DFT results

formula & symmetry & theory & absorption cross section per particle volume (C$_{abs}$/V) for a small sphere immersed in water, 400 to 700 nm [μm²/μm³] & absorption cross section per particle volume (C$_{abs}$/V) for a small sphere immersed in water, 700 to 1350 nm [μm²/μm³] \\
\hline
Sr$_3$Ni$_2$P$_3$ (strontium nickel phosphide) & Cmcm, No. 63 & DFT (r2SCAN) & 18 & 5.9 \\
TaAu$_4$Zn$_5$ intermetallic & P4/mmm, No. 123 & DFT (r2SCAN) & 16 & 3.8 \\
LuBe13 & Fm-3c & DFT (r2SCAN) & 15 & 8.3 \\
La2Ag3Ga5 & Ibam & DFT (r2SCAN) & 17 & 6.2 \\